[PBEsol ΔSCF on r²SCAN+rVV10 geometries] clean (001)-oriented monoclinic HfO2 surface, surface Hf atom (bonded to 5 O, and to 2 Cl of the adsorbate; 0.8 Å below the adsorbate-free surface's top heavy atom) beside intact adsorbed Si2Cl6, 0.95 nm⁻² coverage (remark: its lab check passed, but had no case like this; the surface is metastable, as it has a lower form; at best metastable, as a reacted form is lower; less sure for a transition metal in a compound): ΔBE(Hf 4f7/2) vs. the substrate peak = 0.13 eV